Calculated properties

PBEsol run on GeSSe, ultrathin sheet, on the lattice of SnSSe finished: electron band mass = 0.32 m₀
r2SCAN run on orthorhombic ordered In₀.₆Ga₀.₂Al₀.₂P (space group Imm2), +5.4% shear strain between [100] and [010] finished: electron band mass = 0.14 m₀
r2SCAN run on hexagonal magnesium zinc telluride MgZn₂Te₃ (space group P6₃mc), on the lattice of CdZn2Te3 finished: electron band mass = 0.13 m₀
PBE run on monoclinic tantalum vanadium oxide Ta₃VO₁₀ (space group Pm), +2% biaxial strain in the (001) plane, other dimensions held (remark: doubtful) finished: electron band mass = 3.80 m₀
vdW-DF-cx run on LaBiAl2O6 (space group P4/nbm) finished: electron band mass = 0.59 m₀
PBEsol run on orthorhombic ordered Ba₀.₅Sr₀.₅Hf₀.₅Ti₀.₅O₃ (space group Pmmm), -2% biaxial strain in the (100) plane finished: electron band mass = 0.59 m₀
PBE+D3 run on pyrochlore Bi2Sn2O7 (space group Fd-3m) finished: electron band mass = 0.40 m₀
PBEsol run on cubic K₈SeO₃ (space group Pm3̄m) finished: electron band mass = 0.36 m₀
r2SCAN+D3(BJ) run on tetragonal yttrium rhenium oxide Y₂ReO₅ (space group P4/n) finished: electron band mass = 0.99 m₀
PBE run on orthorhombic B₃NP₂ (space group Imm2), +1% biaxial strain in the (100) plane finished: electron band mass = 0.38 m₀
LDA run on tetragonal magnesium tin oxide MgSnO₂ (space group P4mm) (remark: doubtful) finished: electron band mass = 0.60 m₀
PBE run on trigonal ordered AgAl₀.₂₅Ga₀.₇₅O₂ (space group P3̄m1) finished: electron band mass = 0.34 m₀
PBE run on WMo3S3Se5 (space group P3m1), +4.5% shear strain between [0001] and [1-100] (remark: doubtful: the gap is so narrow that the bands may be inverted) finished: electron band mass = 0.62 m₀
r2SCAN run on monoclinic ordered SnGe₁.₅Si₀.₅N₄ (space group Cm) finished: electron band mass = 0.19 m₀
PBEsol run on tetragonal strontium hafnium tin oxide Sr₂HfSnO₆ (space group P4/mmm), at 7.5 GPa finished: electron band mass = 0.33 m₀
PBEsol run on Pb2STe (space group C2/m) (remark: doubtful) finished: electron band mass = 0.13 m₀
PBEsol run on tetragonal ordered Ba₀.₅Ca₀.₅TiO₃ (space group P4/mmm), on the lattice of BaSrTi2O6 finished: electron band mass = 0.56 m₀
PBE run on monoclinic SnGeSiO₆ (space group P2) finished: electron band mass = 0.49 m₀
LDA run on delafossite CuInO₂ (space group R3̄m), at 1.5 GPa finished: electron band mass = 0.50 m₀
PBEsol run on SrCaTi2O6 (space group P4mm), +1.2% biaxial strain in the (001) plane (remark: doubtful) finished: electron band mass = 0.59 m₀
r2SCAN run on rhombohedral yttrium scandium indium nitride Y₂Sc₂InN₅ (space group R3m) finished: electron band mass = 0.39 m₀
PBEsol run on monoclinic ordered InGa₀.₅Al₀.₅O₃ (space group Cm) finished: electron band mass = 0.21 m₀
LDA run on rhombohedral ordered Ga₀.₂₅Al₀.₇₅P₀.₇₅As₀.₂₅ (space group R3m) finished: electron band mass = 0.33 m₀
rSCAN run on orthorhombic ordered Na₀.₂₅Cs₀.₇₅H (space group Pmmm) finished: electron band mass = 0.49 m₀
PBEsol run on zinc-blende InP (space group F-43m) finished: electron band mass = 0.04 m₀; vs measured: electron mass 0.078 m_e (298 K)
LDA run on Na2CdF2Cl2 (space group P4/mmm) finished: electron band mass = 0.44 m₀
rVV10 run on GeBi3SbTe7 (space group P3m1), -1.5% biaxial strain in the (0001) plane finished: electron band mass = 0.11 m₀
LDA run on cubic tin strontium titanium oxide SnSrTi₂O₆ (space group Fm3̄m) finished: electron band mass = 0.56 m₀
PBEsol run on Na2CaSe2 (space group Ibam) finished: electron band mass = 0.27 m₀
PBE+U run on orthorhombic zirconium tungsten oxide ZrWO₅ (space group Pmc2₁) finished: electron band mass = 3.18 m₀
PBEsol run on MgZn3O4 (space group P3m1), +2% uniaxial strain along [0001] (remark: doubtful: the differences between the cells may be largely numerical noise or rounding) finished: electron band mass = 0.19 m₀
PBE run on cubic ordered SrHf₀.₅Ti₀.₅O₃ (space group Fm3̄m), +2.4% biaxial strain in the (111) plane finished: electron band mass = 0.65 m₀